DFT results

Crystal; Symmetry; System; Functional; Remark; Result
PdNiIn3; P-3m1; (10-10) slab, thickness t = 7.7 Å; LDA; -; electronic DOS in a window of about ±0.2 eV centered on the Fermi energy 0.456 states/eV per atom
Mg8Ag6Sn; -; (10-11) surface slab, ca. 13 Å thick, in the ordered crystal's own setting, outermost Ag sites occupied by Zn; r2SCAN; -; electronic DOS in a window of about ±0.2 eV centered on the Fermi energy 0.401 states/eV per atom
Sn3P4; R-3m; (11-20) slab, thickness t = 8.2 Å; PBEsol; doubtful; electronic DOS in a window of about ±0.2 eV centered on the Fermi energy 0.237 states/eV per atom
CaScAu4; -; (110) surface slab, film thickness ~10 Å; PBEsol; -; electronic DOS in a window of about ±0.2 eV centered on the Fermi energy 0.565 states/eV per atom
Ti5Si; R32; (10-10) surface, 4.3 Å film; PBEsol; -; electronic DOS in a window of about ±0.2 eV centered on the Fermi energy 1.294 states/eV per atom
Sc3Zn2Ga; P-3m1; (11-20) surface, 4.7 Å film; LDA; -; electronic DOS in a window of about ±0.2 eV centered on the Fermi energy 1.419 states/eV per atom
SrAu2ZnSn; I-4m2; (100) slab, thickness t = 8.8 Å; HSE06; -; electronic DOS in a window of about ±0.2 eV centered on the Fermi energy 0.345 states/eV per atom
YTiIr2Al; I-4m2; (100) slab, thickness t = 8.0 Å; optB86b-vdW; -; electronic DOS in a window of about ±0.2 eV centered on the Fermi energy 0.854 states/eV per atom
TiMo2; -; (110) film, about 11 Å thick; SOGGA; -; electronic DOS in a window of about ±0.2 eV centered on the Fermi energy 0.934 states/eV per atom
K2NaCdF6; I4/m; -; r2SCAN+SOC; doubtful: the average over energy may be far from the value at the Fermi level itself, and can even change the other way; electronic DOS in a window of about ±0.2 eV centered on the Fermi energy 0.918 states/eV per atom
Nb5Mo4Al; P4/mmm; (101) slab, thickness t = 9.5 Å; MS-B86bl; -; electronic DOS in a window of about ±0.2 eV centered on the Fermi energy 0.959 states/eV per atom
TaWN; P31m; (10-10) slab, thickness t = 9.0 Å; PBEsol; -; electronic DOS in a window of about ±0.2 eV centered on the Fermi energy 0.610 states/eV per atom
Ni3B; Cmcm; (100) slab, thickness t = 4.1 Å; LDA; -; electronic DOS in a window of about ±0.2 eV centered on the Fermi energy 1.252 states/eV per atom
Fe8Co2Si; C2/m; (100) slab, thickness t = 13.7 Å; PBEsol; -; "electronic DOS in a window of about ±0.2 eV centered on the Fermi energy 0.855 states/eV per atom; DOS spin polarization near EF -16.51 %; maximum site-projected spin moment 2.726 μ_B"
WCr; Imma; (001) surface, 17.0 Å film; HSE06; -; electronic DOS in a window of about ±0.2 eV centered on the Fermi energy 0.414 states/eV per atom
CaPt3P; I4mm; (100) slab, thickness t = 4.0 Å; PBEsol; -; electronic DOS in a window of about ±0.2 eV centered on the Fermi energy 0.490 states/eV per atom
Y3ScAg2; P4/mmm; -; rMS-RPBEl; -; electronic DOS in a window of about ±0.2 eV centered on the Fermi energy 1.002 states/eV per atom
Sc2TaNbGe2; P-4m2; (001) slab, thickness t = 22.1 Å; LDA; -; electronic DOS in a window of about ±0.2 eV centered on the Fermi energy 0.914 states/eV per atom
IrCo; P-6m2; (11-20) slab, thickness t = 5.3 Å; PBEsol+SOC; -; "electronic DOS in a window of about ±0.2 eV centered on the Fermi energy 1.445 states/eV per atom; maximum site-projected spin moment 1.822 μ_B; largest magnitude of the atomic orbital moment μL 0.135 μ_B"
MgTaPt2; P4/mmm; (110) slab, thickness t = 12.1 Å; HISS+SOC; -; electronic DOS in a window of about ±0.2 eV centered on the Fermi energy 0.455 states/eV per atom
U2N2Te; I4/mmm; (101) slab, thickness t = 3.7 Å; PBEsol+SOC; -; "electronic DOS in a window of about ±0.2 eV centered on the Fermi energy 2.160 states/eV per atom; maximum site-projected spin moment 1.538 μ_B; largest magnitude of the atomic orbital moment μL 2.643 μ_B"
SrNiCu2; R-3m; (10-10) slab, thickness t = 3.6 Å; PBEsol; -; electronic DOS in a window of about ±0.2 eV centered on the Fermi energy 0.963 states/eV per atom
FeCo5; P-62m; (10-10) surface, 11.1 Å film; HSE06; doubtful: the cells may be in different spin or electronic states, so their differences needn't come from the stated change; "electronic DOS in a window of about ±0.2 eV centered on the Fermi energy 0.226 states/eV per atom; DOS spin polarization near EF 3.78 %; maximum site-projected spin moment 3.189 μ_B"
CaPtAl; -; (100) film, about 7 Å thick; PBEsol; -; electronic DOS in a window of about ±0.2 eV centered on the Fermi energy 0.698 states/eV per atom